DFT results

| formula | space group | system | method | largest lasting moment of a d shell in the paramagnet [μB] | largest instantaneous moment of a d shell [μB] | mass enhancement of the quasiparticles |
|---|---|---|---|---|---|---|
| V3Al | Cmmm | - | PBEsol+DMFT | 0.344 | 1.932 | 1.334 |
| TaAgNiCu | I-4m2 | on the lattice of TaRhNiCu | PBEsol+DMFT | 0.130 | 1.024 | 1.130 |
| TiIrAg2 | P4/mmm | - | PBEsol+DMFT | 0.456 | 1.642 | 1.345 |
| VMnGa | I4mm | - | PBEsol+DMFT | 0.383 | 1.955 | 1.422 |